{"formula": "tetragonal SrRhZn", "sg": "P4/nmm", "xc": "r²SCAN", "plasma frequency [eV]": 3.94, "rms Fermi velocity [×10⁵ m/s]": 6.13, "resistivity times mean free path [×10⁻¹⁶ Ω m²]": 19.9, "lowest plasma frequency [eV]": 3.18, "highest plasma frequency [eV]": 4.27, "resistivity times mean free path along best axis [×10⁻¹⁶ Ω m²]": 17.0}
{"formula": "orthorhombic Y2Rh4Sn3", "sg": "Cmce", "xc": "r²SCAN", "plasma frequency [eV]": 2.94, "rms Fermi velocity [×10⁵ m/s]": 3.32, "resistivity times mean free path [×10⁻¹⁶ Ω m²]": 20.1, "lowest plasma frequency [eV]": 2.42, "highest plasma frequency [eV]": 3.57, "resistivity times mean free path along best axis [×10⁻¹⁶ Ω m²]": 14.3}